{"formula": "B19 PtTi", "sg": "Pmma, no. 51", "case": "ε_biax = +2% in the (001) plane", "xc": "r²SCAN", "longest Ti–X distance (X = first-shell neighbor) [Å]": 3.036, "out-of-plane strain ε⊥ for the (001) orientation [%]": -1.486}